Simulation summary

Compound	System	Functional	Remark	Result
ligand-exchange equilibrium [Ir(H2O)6]³⁺ + C5H7O2⁻ ⇄ [Ir(C5H7O2)(H2O)4]²⁺ + 2 H2O in aqueous medium	ligand, in any protonation state: acetylacetonate	ωB97M-V/C-PCM//B3LYP-D4 with no outer waters	the same calculation in ωB97M-V/SMD missed its lab check	log₁₀ K_bind (25 °C) 39.0
aqueous [In(C6H4O2)2(H2O)2]⁻ + C6H4O2²⁻ ⇌ [In(C6H4O2)3]³⁻ + 2 H2O	ligand, in any protonation state: catecholate	ωB97M-V/SMD//B3LYP-D4 with 12 explicit outer waters	this method missed its lab check; the method's mean absolute error on like measurements is 2.5 log units	log₁₀ K_bind (25 °C) 12.0; standard-state reaction Gibbs free energy (25 °C) -68.4 kJ mol⁻¹
[Mn(H2O)6]³⁺(aq) + C2H4NO2⁻(aq) ⇌ [Mn(C2H5NO2)(OH)(H2O)4]²⁺(aq) + H2O	ligand, in any protonation state: glycinate	r2SCAN-D4/SMD//B3LYP-D4 with no outer waters	the same calculation in ωB97M-V/SMD missed its lab check; the method's mean absolute error on like measurements is 10.1 log units	log₁₀ K_bind (25 °C) 32.7
CuBr(H2O)3(aq) + Br⁻ = CuBr2⁻ + 3 H2O	-	ωB97M-V/SMD//B3LYP-D4 with 12 explicit outer waters	this method missed its lab check; the method's mean absolute error on like measurements is 2.5 log units	log₁₀ K_bind (25 °C) 2.3; standard-state reaction Gibbs free energy (25 °C) -13.3 kJ mol⁻¹
aqueous-phase ligand substitution [Ce(SO4)(H2O)7]²⁺ + SO4²⁻ → [Ce(SO4)2(H2O)5] + 2 H2O	ligand, in any protonation state: sulfate	ωB97M-V/SMD//B3LYP-D4 with no outer waters	this method missed its lab check; the method's mean absolute error on like measurements is 9.3 log units	log₁₀ K_bind (25 °C) 16.7; standard-state reaction Gibbs free energy (25 °C) -95.3 kJ mol⁻¹
displacement of one H2O from [Au(CH2N5)(H2O)] by CH2N5⁻ to yield [Au(CH2N5)2]⁻ in water	ligand, in any protonation state: 5-aminotetrazolate	PBE0-D3(BJ)/SMD//B3LYP-D4 with 12 explicit outer waters	the same calculation in ωB97M-V/SMD missed its lab check; the method's mean absolute error on like measurements is 3.3 log units	log₁₀ K_bind (25 °C) 6.7
formation of [Co(C6H6NO6)(H2O)2]⁻ from [Co(H2O)6]²⁺ and C6H6NO6³⁻ with release of 4 H2O in aqueous solution	ligand, in any protonation state: nitrilotriacetate	r2SCAN-D4/SMD//B3LYP-D4 with no outer waters	the same calculation in ωB97M-V/SMD missed its lab check; the method's mean absolute error on like measurements is 10.1 log units	log₁₀ K_bind (25 °C) 31.7
the aqueous equilibrium [Ru(H2O)6]²⁺ + Br⁻ ⇌ [RuBr(H2O)5]⁺ + H2O	-	ωB97M-V/SMD//B3LYP-D4 with 12 explicit outer waters plus a DLPNO-CCSD(T) correction found without them	the same calculation in ωB97M-V/SMD missed its lab check; the method's mean absolute error on like measurements is 2.3 log units; a structure keeps a stray imaginary mode	log₁₀ K_bind (25 °C) 2.2
binding of CH2N5⁻ to [Hg(CH3N5)(OH)(H2O)2]⁺ in water to form [Hg(CH2N5)2(H2O)2] and H2O	ligand, in any protonation state: 5-aminotetrazolate	PBE0-D3(BJ)/SMD//B3LYP-D4 with no outer waters	the same calculation in ωB97M-V/SMD missed its lab check; the method's mean absolute error on like measurements is 10.0 log units	log₁₀ K_bind (25 °C) 10.2
the aqueous equilibrium [Cd(CH2N5)(H2O)5]⁺ + CH2N5⁻ ⇌ [Cd(CH2N5)2(H2O)4] + H2O	ligand, in any protonation state: 5-aminotetrazolate	r2SCAN-D4/SMD//B3LYP-D4 with no outer waters	the same calculation in ωB97M-V/SMD missed its lab check; the method's mean absolute error on like measurements is 10.1 log units	log₁₀ K_bind (25 °C) 5.2
binding of CH2N5⁻ to [Mn(CH2N5)(H2O)5]⁺ in water to form [Mn(CH2N5)2(H2O)4] and H2O	ligand, in any protonation state: 5-aminotetrazolate	r2SCAN-D4/SMD//B3LYP-D4 with no outer waters	the same calculation in ωB97M-V/SMD missed its lab check; the method's mean absolute error on like measurements is 10.1 log units	log₁₀ K_bind (25 °C) 3.6
[Mn(H2O)6]³⁺ + C2H4O7P2⁴⁻ ⇌ [Mn(C2H5O7P2)(OH)(H2O)3]⁻ + 2 H2O (aq)	ligand, in any protonation state: 1-hydroxyethane-1,1-diphosphonate	ωB97M-V/SMD//B3LYP-D4 with no outer waters	this method missed its lab check; the method's mean absolute error on like measurements is 9.3 log units	log₁₀ K_bind (25 °C) 59.3; standard-state reaction Gibbs free energy (25 °C) -338.7 kJ mol⁻¹
the aqueous equilibrium [Zn(H2O)6]²⁺ + C7H4O3²⁻ ⇌ [Zn(C7H4O3)(H2O)4] + 2 H2O	ligand, in any protonation state: salicylate	ωB97M-V/SMD//B3LYP-D4 with 12 explicit outer waters	this method missed its lab check; the method's mean absolute error on like measurements is 2.5 log units; a structure keeps a stray imaginary mode	log₁₀ K_bind (25 °C) 8.8; standard-state reaction Gibbs free energy (25 °C) -50.0 kJ mol⁻¹
reaction [In(C3H4N2)2(H2O)4]³⁺ + C3H4N2 ⇌ [In(C3H4N2)3(H2O)3]³⁺ + H2O in aqueous solution	ligand, in any protonation state: imidazole	r2SCAN-D4/SMD//B3LYP-D4 with no outer waters	the same calculation in ωB97M-V/SMD missed its lab check; the method's mean absolute error on like measurements is 10.1 log units	log₁₀ K_bind (25 °C) 4.9
aqueous equilibrium [Ag(C2H3O2)(H2O)2] + C2H3O2⁻ ⇌ [Ag(C2H3O2)2]⁻ + 2 H2O	ligand, in any protonation state: acetate	LC-ωPBE-D3(BJ)/SMD//B3LYP-D4 with no outer waters	the same calculation in ωB97M-V/SMD missed its lab check; the method's mean absolute error on like measurements is 10.4 log units	log₁₀ K_bind (25 °C) 5.8
[Co(C2H7NO)(H2O)4]3+ + C2H7NO = [Co(C2H7NO)2(H2O)2]3+ + 2 H2O (aqueous)	ligand, in any protonation state: ethanolamine	PBE0-D3(BJ)/SMD//B3LYP-D4 with 12 explicit outer waters	the same calculation in ωB97M-V/SMD missed its lab check; the method's mean absolute error on like measurements is 3.3 log units	log₁₀ K_bind (25 °C) 12.6